monoclinic HfO2(-111) hydroxylated to 2.3 bridged and 2.3 terminal OH groups/nm², Zn atom (in HOZn; bonded to O, and to 2 O of the surface) of the adsorbed product of the step O-ZnEt* + H2O → O-Zn(OH)* + C2H6 (earlier: ZnEt2 binds at O-H and loses Et as C2H6), at a coverage of 0.76/nm² by r²SCAN on r²SCAN+rVV10 geometries (remark: the product may have lower forms) => Q_Bader of Zn (ground state) 1.29 e, Bader charge on core-ionised Zn, counting the hole's positive charge 1.88 e, increase in the adsorbate's Bader electron population with the core hole (an overestimate of the charge transfer) 0.34
hydroxylated wurtzite ZnO(0001), with 5.6 bridging OH per nm², Zn atom (in CH3Zn; bonded to C, and to 2 O of the surface) of the adsorbed product of the step O-H* + ZnMe2 → O-ZnMe* + CH4, coverage 0.92 per nm² by r²SCAN on r²SCAN+rVV10 geometries (remark: the slab has an unscreened polarization field; the product may have lower forms) => Q_Bader of Zn (ground state) 1.00 e, Bader charge on core-ionised Zn, counting the hole's positive charge 1.56 e, increase in the adsorbate's Bader electron population with the core hole (an overestimate of the charge transfer) 0.26